Ag$_2$La$_2$S$_5$SeSr$_2$ [Cm] / DFT-HSE06 (remark: doubtful: it includes the strain energy of another functional's geometry) / mixing energy relative to SrLaAgSe$_3$ and SrLaAgS$_3$ in the C2/m structure: 10.88 meV per atom